{"formula": "rhombohedral elemental bismuth", "sg": "R-3m", "case": "at a pressure of 4.5 GPa", "xc": "PW91", "remark": "doubtful", "DOS within ~0.2 eV of E_F [states/eV per atom]": 0.063, "unscreened plasma energy averaged over polarisation directions [eV]": 2.758, "ω_p (basal plane) [eV]": 3.087, "free-carrier plasma energy in the c direction [eV]": 1.940, "directionally averaged resistivity–mean free path product [10⁻¹⁶ Ω m²]": 58.68, "resistivity–mean free path product in the basal plane [10⁻¹⁶ Ω m²]": 48.22}
{"formula": "elemental gallium", "sg": "Cmce", "case": "(001)-plane biaxial strain: -4.5%, cell clamped out of plane", "xc": "GGA-PBEsol", "DOS within ~0.2 eV of E_F [states/eV per atom]": 0.178, "E_strain [meV atom⁻¹]": 41.84, "average in-plane stress (tensile positive) [GPa]": -8.693}
{"formula": "AgCuNiAl", "sg": "F-43m", "xc": "DFT-LDA", "DOS within ~0.2 eV of E_F [states/eV per atom]": 0.394, "average Fermi velocity [10⁵ m/s]": 8.493}
{"formula": "Pt₃SSe₄Te", "sg": "Cm", "xc": "PBE+D3(BJ)", "DOS within ~0.2 eV of E_F [states/eV per atom]": 0.434}
{"formula": "B2 NbRu", "sg": "Pm-3m", "xc": "WC", "DOS within ~0.2 eV of E_F [states/eV per atom]": 1.567, "average Fermi velocity [10⁵ m/s]": 3.383}
{"formula": "Ge₂SbGaTe₅", "sg": "P3m1", "xc": "vdW-DF-C09", "DOS within ~0.2 eV of E_F [states/eV per atom]": 0.260}
{"formula": "HfTa₃C₄", "sg": "Pm-3m", "xc": "GGA-PBEsol", "DOS within ~0.2 eV of E_F [states/eV per atom]": 0.278}
{"formula": "ScBN₂", "sg": "Pmm2", "case": "at the lattice parameters of GaBN₂", "xc": "rev-vdW-DF2", "DOS within ~0.2 eV of E_F [states/eV per atom]": 0.170}
{"formula": "CsCl-type LaMg", "xc": "GGA-PBE", "DOS within ~0.2 eV of E_F [states/eV per atom]": 1.069, "average Fermi velocity [10⁵ m/s]": 3.351}
{"formula": "ordered Sn₁.₅Ge₀.₅C", "sg": "I-4m2", "xc": "GGA-PBE", "DOS within ~0.2 eV of E_F [states/eV per atom]": 0.314}
{"formula": "RuNiCu", "sg": "Fmm2", "case": "at a pressure of 10 GPa", "xc": "DFT-LDA", "DOS within ~0.2 eV of E_F [states/eV per atom]": 1.327, "average Fermi velocity [10⁵ m/s]": 2.765}
{"formula": "zirconium(III) nitride", "sg": "P6₃/mmc", "xc": "GGA-PBE", "remark": "doubtful", "DOS within ~0.2 eV of E_F [states/eV per atom]": 0.310, "average Fermi velocity [10⁵ m/s]": 5.703}
{"formula": "Ni₃Fe₃Sn₂", "sg": "P-6m2", "xc": "revTPSS", "DOS within ~0.2 eV of E_F [states/eV per atom]": 0.829, "spin polarization around the Fermi energy [%]": -39.36, "largest on-site spin moment [μB]": 2.305}
{"formula": "ordered PtRuGe₀.₅Si₁.₅", "sg": "Pm", "case": "+1.5% isotropic strain within the (001) plane", "xc": "r²SCAN", "remark": "doubtful", "DOS within ~0.2 eV of E_F [states/eV per atom]": 0.094}
{"formula": "MoReS₄", "sg": "P-6m2", "xc": "revPBE", "DOS within ~0.2 eV of E_F [states/eV per atom]": 0.612}
{"formula": "Au3Ag3Ga2", "sg": "P-6m2", "xc": "PW91", "DOS within ~0.2 eV of E_F [states/eV per atom]": 0.358}